DFT results

Ca3WN3 (P6_3/m) | DFT (r2SCAN) | plasma frequency ω_p: 1.23 eV | square root of the mean-square Fermi velocity: 1.88 ×10⁵ m/s | ρλ: 69.9 ×10⁻¹⁶ Ω m² | plasma frequency along the direction where it is lowest: 0.91 eV | maximum Drude plasma frequency: 1.70 eV | resistivity scaling figure of merit ρλ for the best axis: 42.4 ×10⁻¹⁶ Ω m²
CuMoTeO6 (P2_12_12) | r2SCAN+U+rVV10 | paramagnetic Curie–Weiss temperature: 13 K
LiFePO4 (Pnma) | r2SCAN+U | conduction-band effective mass: 38.00 mₑ
Rh6In5Al (Cmmm) | DFT (r2SCAN) | unscreened Drude ħω_p: 4.75 eV | lowest principal unscreened plasma frequency: 4.67 eV | lowest volume plasmon energy E_p: 16.47 eV | solar energy absorption of an opaque layer: 47 % | luminous transmittance of a 10 nm thick film: 31 % | hyperbolic spectral bandwidth Δ(ħω): 0.00 eV
Cu2GeTe2 (C2/c) | r2SCAN+rVV10 | ⟨V_Bader⟩(Cu): 14.8 Å^3 | ⟨V_Bader⟩(Ge): 19.5 Å^3 | ⟨V_Bader⟩(Te): 34.8 Å^3
ScTiSnN (P6_3mc) | DFT (r2SCAN) | C11: 247 GPa | C12: 82.1 GPa | C13: 70.5 GPa | C33: 267 GPa | C44: 88.7 GPa
Zn2Mn3O8 (P6_3mc) | r2SCAN+U | magnetization M: 0.69 μB per atom
Ba2AgZn2 (Amm2) | DFT (r2SCAN) | resistivity–mean free path product along the worst axis: 22.3 ×10⁻¹⁶ Ω m²
Cs2NaCuF6 (Fm-3m) | DFT (r2SCAN) | pressure coefficient of the band gap dE_g/dP: 3.1 meV/GPa | calculated hydrostatic deformation potential of the gap (dE_g/dlnV): -0.13 eV | calculated volume deformation potential of the minimum direct band gap: -0.17 eV | slope of ln(magnetic moment) vs. ln(volume): 0.02 | bulk modulus of elasticity: 43.2 GPa
ScZrNiPt (F-43m) | DFT (r2SCAN) | position of the reflectivity dip: 420 nm | minimum reflectance of the dip: 35 %
RbCrP2O7 (P21/c) | r2SCAN+U | mean Bader charge on rubidium atoms: 0.90 e | mean Bader charge on chromium atoms: 2.03 e | mean Bader charge on phosphorus atoms: 3.88 e | mean Bader charge on oxygen atoms: -1.53 e
C2H6N4S (C2/c) | r2SCAN+rVV10 | hole effective mass along the b axis: 7.5 mₑ | hole effective mass m_h* at 6° from [100]: 9.0 mₑ | hole effective mass at 6 degrees from the direction perpendicular to the ab plane: 25 mₑ